LaPtZn2 [R3m] by vdW-DF-C09 -> atomic volume 20 A^3/atom